First-principles data

Formula	Space group	Theory	Remark	Result
tetragonal MnRb2F5	P4/mmm	HSE06 hybrid DFT	-	birefringence at 193 nm on HSE06's bands 0.095; refractive index at 193 nm on HSE06's bands 1.69
WO2F	C2/c	Boltzmann equation in r2SCAN+U	-	share of the lattice thermal conductivity that is tunnelling between modes at 300 K by the Boltzmann equation in r2SCAN+U 4.15 %; mean width of the phonons, as a share of their frequency, in r2SCAN+U at 300 K 2.3 %
hexagonal TbHTe	P-6m2	HSE06 hybrid DFT	4f levels left out	computed least direct gap 2.24 eV
Li6Si2O7	P-421m	r2SCAN+rVV10	-	shear modulus 62 GPa; Young's modulus 151 GPa